The reaction HfCp(NMe2)3 → C11H22HfN3* + H* (by C-H scission; HfCp(NMe2)3 = (cyclopentadienyl)tris(dimethylamido)hafnium) at a full inhibitor layer of 3-hexyne (bound by hexyne → C6H9* + ½ H2; 2.7 per nm²) on Cu (111), bare (10 Pa gas pressure, 1.48 nm² cell) was studied in transition-state theory on optB88-vdW//r2SCAN+rVV10 (remark: not checked against measurements; an unconfirmed saddle; the inhibitors move aside, over an unknown barrier; with estimated vibrations), where its Arrhenius parameter Ea for the rate constant from the adsorbed state at 250 °C equals 1.64 eV, its log10 of the forward rate constant from the adsorbed state (s⁻¹) at 250 °C equals -3.1 and its log10 of the reactive sticking probability at 250 °C equals -12.9.

The reaction MoF6 → MoF5* + F* at a full inhibitor layer of pyridine (bound by pyridine → C5H4N* + ½ H2; 4.7 per nm²), less one molecule per cell, on W (110), bare (10 Pa gas pressure, 1.48 nm² cell) was studied in transition-state theory on rev-vdW-DF2//r2SCAN+rVV10 (remark: not checked against measurements; from a constrained structure, not a true saddle; the adsorbed precursor is ionized, so this holds only at about one per cell; the inhibitors move aside, over an unknown barrier; the rate leaves out the wait in a deeper state, so may be far too fast; the top may be a constrained point on the way into the layer; with estimated vibrations), where its Arrhenius parameter Ea for the rate constant from the adsorbed state at 400 °C equals 0.20 eV and its log10 of the forward rate constant from the adsorbed state (s⁻¹) at 400 °C equals 10.7.

Within transition-state theory on HSE06-D3(BJ)//r2SCAN+rVV10, the reaction O-H* + HfCl4 → O-HfCl3* + HCl on OH-terminated amorphous SiO₂ (4.1 OH nm⁻²) (10 Pa gas pressure, 1.45 nm² cell) (remark: r2SCAN+rVV10 missed its lab check on sticking probabilities; one patch of a glass that a learned potential made; the slab has a lower form) is found to have an Arrhenius parameter Ea for the rate constant from the adsorbed state at 250 °C of 0.50 eV, a log10 of the forward rate constant from the adsorbed state (s⁻¹) at 250 °C of 7.7, a log10 of the reverse rate constant in s⁻¹ at 250 °C of 9.6 and a log10 of the reactive sticking probability at 250 °C of 0.0.

Within transition-state theory on optB88-vdW//r2SCAN+rVV10, the reaction Hf(MeCp)2Me(OMe) → C14H19HfO* + H* (by C-H scission; Hf(MeCp)2Me(OMe) = methoxo(methyl)bis(methylcyclopentadienyl)hafnium) at a full inhibitor layer of ethanol (bound by EtOH → C2H5O* + ½ H2; 5.7 per nm²), less one molecule per cell, on Ru (0001), bare (10 Pa gas pressure, 1.57 nm² cell) (remark: not checked against measurements; an unconfirmed saddle; the inhibitors move aside, over an unknown barrier; with estimated vibrations) is found to have an Arrhenius parameter Ea for the rate constant from the adsorbed state at 250 °C of 0.72 eV, a log10 of the forward rate constant from the adsorbed state (s⁻¹) at 250 °C of 3.5, a log10 of the reverse rate constant in s⁻¹ at 250 °C of 8.4 and a log10 of the reactive sticking probability at 250 °C of -8.2.

The reaction O-H* + HfI4 → O-HfI3* + HI at a full inhibitor layer of acetylacetone (enol) (bound by Hacac + OH* → C5H7O2* + H2O; 3.3 per nm²) on OH-terminated amorphous HfO₂ (6.7 OH nm⁻²) (10 Pa gas pressure, 1.19 nm² cell) was studied in transition-state theory on HSE06-D3(BJ)//r2SCAN+rVV10 (remark: not checked against measurements; a surface atom is drawn up, over an unknown barrier; an unconfirmed saddle; one patch of a glass that a learned potential made; with estimated vibrations), where its Arrhenius parameter Ea for the rate constant from the adsorbed state at 250 °C equals 0.97 eV, its log10 of the forward rate constant from the adsorbed state (s⁻¹) at 250 °C equals 3.1, its log10 of the reverse rate constant in s⁻¹ at 250 °C equals 6.5 and its log10 of the reactive sticking probability at 250 °C equals -7.9.

The reaction C6H6N* + H2O → aniline + OH* at a full inhibitor layer of aniline (bound by aniline + OH* → C6H6N* + H2O; 4.5 per nm²) on OH-terminated amorphous Al₂O₃ (7.2 OH nm⁻²) (10 Pa gas pressure, 1.11 nm² cell) was studied in transition-state theory on optB88-vdW//r2SCAN+rVV10 (remark: r2SCAN+rVV10 missed its lab check on layers' densities and losses; a higher saddle may lie on the way; one patch of a glass that a learned potential made; the slab has a lower form), where its Arrhenius parameter Ea for the rate constant from the adsorbed state at 250 °C equals 1.17 eV, its log10 of the forward rate constant from the adsorbed state (s⁻¹) at 250 °C equals 1.8, its log10 of the reverse rate constant in s⁻¹ at 250 °C equals 3.8 and its log10 of the reactive sticking probability at 250 °C equals -7.3.

The reaction [C4H10O3Si]H* + Hf(NMe2)4 → [C4H10O3Si]Hf(NMe2)3* + HNMe2 (Hf(NMe2)4 = tetrakis(dimethylamido)hafnium) at a full inhibitor layer of butyltrihydroxysilane (bound by Si(nBu)(OH)3 + NH2* → SiC4H11O3* + NH3; 3.4 per nm²), less one molecule per cell, on a-Si₃N₄ slab terminated by NH₂ (4.3 nm⁻²) and NH (4.3 nm⁻²) (10 Pa gas pressure, 1.16 nm² cell) was studied in transition-state theory on optB88-vdW//r2SCAN+rVV10 (remark: not checked against measurements; an unconfirmed saddle; its edge-sharing tetrahedra may be unusually reactive; one patch of a glass that a learned potential made; the reference layer relaxed to a lower form; the slab has a lower form; with estimated vibrations), where its Arrhenius parameter Ea for the rate constant from the adsorbed state at 250 °C equals 0.14 eV, its log10 of the forward rate constant from the adsorbed state (s⁻¹) at 250 °C equals 8.1, its log10 of the reverse rate constant in s⁻¹ at 250 °C equals 7.8 and its log10 of the reactive sticking probability at 250 °C equals 0.0.

The reaction MoO2Cl2 → MoO2Cl* + Cl* at a full inhibitor layer of C6H6 (bound by C6H6 → C6H5* + ½ H2; 2.6 per nm²) on Mo (110), bare (10 Pa gas pressure, 1.54 nm² cell) was studied in transition-state theory on r2SCAN+rVV10 (remark: not checked against measurements; from a constrained structure, not a true saddle; the inhibitors move aside, over an unknown barrier; the rate leaves out the wait in a deeper state, so may be far too fast; the top may be a constrained point on the way into the layer; with estimated vibrations), where its Arrhenius parameter Ea for the rate constant from the adsorbed state at 400 °C equals 0.71 eV, its lg(A/s⁻¹) for the forward reaction of the adsorbed reactant, T = 400 °C equals 13.6, its log10 of the forward rate constant from the adsorbed state (s⁻¹) at 400 °C equals 8.2, its log10 of the reverse rate constant in s⁻¹ at 400 °C equals -2.2 and its log10 of the reactive sticking probability at 400 °C equals 0.0.